First-principles data

A Cl atom (in CH3Cl3Ta; bonded to Ta; accepting an H bond from O; one of 3 alike) of the adsorbed product of the step O-TaCl4* + AlMe3 → O-TaMeCl3* + AlMe2Cl (earlier: TaCl5 binds at O-H and loses Cl as HCl) on α-cristobalite SiO2(101) slab with single (Q3) silanols at a coverage of 4.9 nm⁻² (surface coverage 0.61 nm⁻²) was studied in HSE06 ΔSCF on r2SCAN+rVV10 geometries (remark: not checked against measurements; the product may have lower forms), where its Cl 2p3/2 core-electron binding-energy shift relative to molecular TaCl5 in the gas phase, Cl bound to Ta, mean over 5 atoms equals -1.00 eV. A palladium-for-gallium substitution in luzonite AlGa3As4 (space group P-43m, No. 215) (alloy with ordered site occupancies) was studied in r2SCAN with HSE06 band edges, where its zero-phonon transition energy for electron capture by the q = 0 defect equals 0.98 eV. A rhodium-for-hafnium substitution in HfZrO4 (HZO) (space group P-1, No. 2) (alloy with ordered site occupancies) was studied in r2SCAN with HSE06 band edges (remark: a further charge may be stable), where its upper limit of the stable charge-state range equals 2 e and its lowest charge state that is stable equals -5 e. A Zn atom (neighbours O at 2.04, 2.07, 2.09, 2.12 and 2.12 Å; nearest metal Zn at 2.99 Å) in amorphous indium zinc oxide with an atomic In:Zn ratio of 1:3 (defect-free, melt-quenched sample 7) was studied in HSE06 ΔSCF on r2SCAN geometries (remark: not checked against measurements; a learned potential made the glass), where its ΔBE(Zn 2p) relative to the Zn mean in the defect-free film equals -0.04 eV. Within r2SCAN+rVV10//rev-vdW-DF2, the reaction Ru(CH2CHCHCH2)(PhEt)* → Ru(PhEt)* + CH2CHCHCH2* on Ru(0001) precovered with 7.5 H per nm² (1.59 nm² cell, PhEt: ethylbenzene) (remark: the same calculation in rev-vdW-DF2 missed its lab check on clean surfaces' barriers; a bond is so stretched that an adsorbate may be little more than its pieces; the barrier may be far too high, as the path may not begin at the reactant's lowest pose; DFT didn't follow the whole path) is found to have a forward barrier Ea,fwd, referenced to the adsorbed reactant of 1.08 eV. Interstitial Pt at the 30° Shockley partial in Si (space group Fd-3m) (Burgers vector 1/6⟨112⟩, line along ⟨110⟩, glide plane (111), core structure: glide set, with its core atoms paired along the line, one defect per 15.4 Å of line) was studied in dielectric-dependent r2SCAN hybrid on r2SCAN geometries (remark: the same calculation in r2SCAN missed its lab check), where its Eb to the dislocation (q = 0, Eb > 0 attractive) equals 1.25 eV. Within rev-vdW-DF2//r2SCAN+rVV10, the reaction SiCl4(g) + H* → SiCl3* + HCl(g) (exchange with a surface group; the two bonds swap partners) at a surface Ge atom on H/Ge(001)-(2×1) (lateral cell area of 2.56 nm²) (remark: not checked against measurements) is found to have a net reaction energy including product desorption, from separated reactants to separated products of 0.19 eV. Nickel diffusion via vacancies in MoC (molybdenum monocarbide) (space group P-6m2, No. 187) (occupying the C lattice site, associated with a missing C atom) was studied in RPBE on r2SCAN geometries (remark: not checked against measurements), where its vacancy–solute binding energy, positive for attraction equals 0.27 eV. Within r2SCAN+rVV10, the reaction H2 → H* + H* (dissociative adsorption) on uncovered monoclinic WO3(001) (lateral cell area of 1.08 nm²) (remark: not checked against measurements; charge probably enters the slab's conduction band, so it's sensitive to the k-mesh and method) is found to have a ΔE_rxn from the separated reactants to the product, at the most favourable site found of -0.45 eV. The reaction Ge-S + HCl → Ge-Cl + H-S of one molecule with one Ge-S bond in amorphous GeS2 (at one 2.35 Å bond picked for a low transition state, with the attacked Ge bonded to 2 S, and the leaving S to 2 Ge at an angle of 83° to the bond) was studied in PBE0-D3(BJ) on r2SCAN+rVV10 geometries (remark: the same calculation in r2SCAN+rVV10 missed its lab check on reaction energies; a learned potential made the glass; the attacked bond doesn't fully break), where its ΔrE relative to the infinitely separated molecule and glass, negative if exoergic equals -0.73 eV. An O atom (bonded to 2 Ga and 1 Zn at 1.86 to 1.92 Å) in amorphous indium gallium zinc oxide with an atomic ratio of In:Ga:Zn = 1:4:1 (defect-free, melt-quenched sample 4) was studied in r2SCAN with semicore states (remark: such values missed their lab check; a learned potential made the glass), where its ¹⁷O quadrupole coupling constant (C_Q) equals 5.39 MHz. AlH(CH3)2Cl(a) → Al(CH3)2Cl(a) + H(a) on the Al-terminated (10-11) face of Ni2Al3 was studied in harmonic transition-state theory on RPBE//rev-vdW-DF2, where its log10 kf(200 °C) in s⁻¹ equals 9.0, its log10 kf(300 °C) in s⁻¹ equals 9.7, its log10 kf(400 °C) in s⁻¹ equals 10.2 and its log10 of the reverse rate constant in s⁻¹ at 300 °C, per site at unit coverages equals 10.3. An O atom (of a hydroxyl; neighbours Ga at 1.92 Å (which has 4 O), Ga at 1.98 Å (4 O); H at 0.977 Å; 0.98 Å from the defect) at interstitial H (charge +1; as a hydroxyl; nearest metals Ga at 2.4 Å, Ga at 2.5 Å, Ga at 2.5 Å, Ga at 2.6 Å and In at 3.2 Å) in amorphous In-Ga oxide (In:Ga = 1:1) (1 eV broadening, energy scale calibrated to ZnO's measured peak) was studied in LAK with a full core hole on r2SCAN geometries (remark: such values missed their lab check; a learned potential made the glass), where its onset energy of the oxygen K-edge NEXAFS spectrum at the 0.25 Mb level equals 534.18 eV, its center of mass of the O K-edge XAS spectrum between 528 and 548 eV equals 539.43 eV, its energy position of peak 1 of 2 in the O K-edge X-ray absorption near-edge structure equals 537.3 eV and its O K-edge XAS peak position (peak 2 of 2) equals 539.9 eV. Within DFT (r2SCAN), an O atom (bonded to 2 Ga and 1 Zn; 2.56 Å from the defect) at an O vacancy (charge +2; the missing O was bonded to 2 Ga and 1 Zn; nearest metals Zn at 1.7 Å, Ga at 2.2 Å, Ga at 2.6 Å, Ga at 3.1 Å and Zn at 3.1 Å) in amorphous gallium zinc oxide with an atomic Ga:Zn ratio of 2:1 (remark: not checked against measurements; a learned potential made the glass; includes a lasting rearrangement of the glass; without the cell's charged background, about 0.2 eV higher per unit of positive charge; with the core hole its sign may differ) is found to have an initial-state O 1s binding energy relative to the average for oxygen in the defect-free film of 0.22 eV and an initial-state O 1s core-level shift (CLS) from the same atom's binding energy in the pristine structure of 0.21 eV. Within CCSD(T) with a fixed core hole on r2SCAN+rVV10 geometries, an N atom (bonded to 3 C) of gaseous ethyldimethylamine (NEtMe2) (isolated, in vacuum) is found to have a XPS chemical shift of N 1s vs. N bonded to 3 H in NH3(g) of -0.95 eV. a freestanding (111)-oriented film of R3-phase HfO2 (5 cation layers thick) ((hkl) referred to 5.1 × 5.1 × 5.1 Å, 1 HF adsorbed on either face per 44 Å² cell, faces denoted by the polarization sense as cut) was studied in r2SCAN on r2SCAN+rVV10 geometries (remark: not checked against measurements), where its relative energy of the parent bulk polymorph, referenced to bulk monoclinic P21/c equals 203.7 meV per cation. Within ωB97M-V/C-PCM//B3LYP-D4, the reaction HF + SiF3(OHf(OH)3) → SiF4 + Hf(OH)4 in aqueous solution (1 M in pure H2O, no dissociation, no explicit solvent waters) (remark: checked against only a few measurements) is found to have a Gibbs free energy of reaction at 25 °C of 15.6 kJ mol⁻¹. An O atom (bonded to 3 In; 1.84 Å from the defect) at interstitial H (charge +1; as a hydroxyl; nearest metals In at 2.5 Å, In at 2.6 Å, In at 2.7 Å, In at 2.7 Å and Ga at 3.2 Å) in amorphous indium gallium oxide with an atomic In:Ga ratio of 2:1 was studied in LAK on r2SCAN geometries (remark: such values missed their lab check; a learned potential made the glass), where its ¹⁷O quadrupole coupling constant (C_Q) equals 3.99 MHz. Within harmonic transition-state theory on optB88-vdW//rev-vdW-DF2, the reaction Al(CH3)(Cp)* → Al(Cp)* + CH3* on Al/Rh-terminated RhAl(110) (remark: the same calculation in rev-vdW-DF2 missed its lab check on barriers; an adsorbate's ring lies on the surface, and has nearly left its metal) is found to have a log10 kf(200 °C) in s⁻¹ of 3.2, a log10 kf(300 °C) in s⁻¹ of 5.1 and a log10 kf(400 °C) in s⁻¹ of 6.4. a single Cl adatom on monolayer h-BN was studied in r2SCAN+rVV10 (remark: not checked against measurements), where its ΔE_ads from the free atom (negative = exothermic) equals -0.640 eV. Within HSE06 + one-dimensional multiphonon theory, a complex of a phosphorus-for-nitrogen substitution and a fluorine interstitial in wurtzite gallium nitride (space group P63mc, No. 186) (spin-polarized, total moment 1 μB at charge state +2 and 0 μB at charge state +1, not the lowest-energy structure but a metastable one at charge state +1) (remark: it has rearranged away from the named sites; one charge is never the lowest (negative U); other routes probably dominate; depends on where the coupling is taken; such values missed their lab check badly, and real capture can be far faster) is found to have an electron capture cross section by direct multiphonon emission at 300 K for the defect in charge state +2 of 7.5e-19 cm², an electron capture cross section by direct multiphonon emission at 150 K for the defect in charge state +2 of 5.2e-19 cm², an electron capture cross section by direct multiphonon emission at 450 K for the defect in charge state +2 of 1.6e-18 cm², an electron capture coefficient Cn at 300 K by direct multiphonon capture, initial charge state +2 of 1.9e-11 cm³/s and an activation energy of the electron capture cross-section near 300 K, charge state +2 of 0.03 eV. A bromine-for-nitrogen substitution in Al7GaN8 (space group Cm, No. 8) (chemically ordered alloy, 4b position with a first shell of 3 Al and 1 Ga at a mean radius of 1.90 Å) was studied in DD-RSH-CAM, where its luminescence band width at 300 K for capture of a hole by the defect with charge +1 equals 0.74 eV. Within DFT (PBEsol), the band of the Mo-F stretch of F bonded to Mo (mixed with the Al-F stretch of F bonded to Al and Mo; one mode per cell) at the reacting site after the step MoF6 → MoF5* + F* on clean Al(111) (A_cell = 1.1 nm²) (remark: the product may have lower forms) is found to have a mean internuclear distance r of the bonds taking part in the stretch of 1.888 angstrom. Within r2SCAN with HSE06 band edges, Ru on C's site in Si2CN4 (space group Aea2) (with chemical potentials relative to the elements of 0 eV for Ru and 0 eV for C) (remark: the host itself is unstable; the chemical potentials are unsure; not converged with the cell's size; not checked against measurements) is found to have a defect formation energy of the +2 charge state for EF at the valence band edge of 2.67 eV, a defect formation energy of the +1 charge state for EF at the valence band edge of 3.02 eV, a defect formation energy of the 0 charge state for EF at the valence band edge of 5.11 eV, a defect formation energy of the -1 charge state for EF at the valence band edge of 7.82 eV, a defect formation energy of the -2 charge state for EF at the valence band edge of 12.07 eV and a midgap formation energy of 4.93 eV. Within harmonic transition-state theory on RPBE//rev-vdW-DF2, the reaction SiHCl3* → SiHCl2* + Cl* on Si-terminated tetragonal WSi2(112) precovered with 14.5 F per nm² (1.24 nm² cell) (remark: the surface itself rearranges; the layer rearranges into a lower form than its reference; the layer has a lower arrangement that the search missed; counts from the reactant's rearranged layer; the top may be too high, as its layer is in a higher form than the reactant's; may include a further rebuilding of the surface; only an estimate, as no saddle converged; the reactant is unbound in this method, so this means little) is found to have a log10 kf(200 °C) in s⁻¹ of -15.3, a log10 kf(300 °C) in s⁻¹ of -10.5 and a log10 kf(400 °C) in s⁻¹ of -7.1. gaseous LaH(iPr)2 (name: hydridodiisopropyllanthanum) was studied in ωB97M-V without VV10//ωB97X-D3(BJ), where its electric dipole moment equals 3.21 D. Within DFT (r2SCAN), InAs (space group F-43m) (in shear on (110) along [001], other stresses relaxed) is found to have a normal strain εn across the shear plane at γ = 1.4% of 0.0 %, a normal strain εn across the shear plane at γ = 3.5% of 0.0 %, a normal strain εn across the shear plane at γ = 7% of 0.0 %, a normal strain εn across the shear plane at γ = 10.5% of 0.1 %, a normal strain εn across the shear plane at γ = 14% of 0.2 % and a normal strain εn across the shear plane at γ = 17.5% of 0.4 %. Within RPBE on rescaled PBEsol geometries, the H adatom on the (111) surface of Ir (iridium) (space group Fm-3m, No. 225) (unreconstructed stepped (332) surface, 12.5 Å wide terraces, close-packed B steps with triangular microfacets, H adsorbed in fcc hollows at the terrace center every 8.1 Å parallel to the step, each bound to 3 terrace Ir) (remark: not checked against measurements; a single point with large forces left, so relaxing it would change the energy) is found to have an energy relative to the most stable terrace site of 0.09 eV. Migration of the chlorine interstitial in Ni2Si (dinickel silicide) (space group Pnma, No. 62) was studied in r2SCAN+rVV10 on rescaled r2SCAN geometries (remark: not checked against measurements; the small cell strains the interstitial, raising its energy; the small cell strains the saddle, raising its energy; an unconverged hop may be higher), where its activation barrier for 3D migration neglecting zero-point vibrational energy equals 0.84 eV and its 3D diffusion barrier with r2SCAN zero-point correction equals 0.84 eV. Na and Al co-doped wurtzite ZnO (25% and 25% of cation sites, respectively) (zero stress, one Zn24Na12Al12O48 special quasirandom structure (SQS)) was studied in DFT (PBEsol) (remark: not checked against measurements), where its kt² equals 11.1 %. A C atom (bonded to H, 2 C and Ru; C-C 1.41 to 1.43 Å, C-Ru 2.27 Å; one of 5 alike) of intact adsorbed RuCp2 on clean Rh(111) (surface coverage 1.01 nm⁻²) was studied in PBEsol ΔSCF on r2SCAN+rVV10 geometries (remark: its lab check passed, but had no case like this; partly dissociated, with a bond stretched by over 18%; at best metastable, as a reacted form is lower), where its C 1s binding energy (referenced to the Fermi level, calibrated to one measured line) equals 284.54 eV. Within rev-vdW-DF2, H2O2* + O* → OOH* + OH* on Mo(110) (10.7 O/nm² precoverage) (lateral cell area: 1.12 nm²) (remark: this method missed its lab check on clean surfaces' barriers; an adsorbed state may be short-lived; the layer has a lower arrangement that the search missed; the layer rearranges into a higher form than its reference, and a lower one may exist; only an estimate, as no saddle converged) is found to have an activation energy relative to the separately adsorbed reactants of 0.53 eV.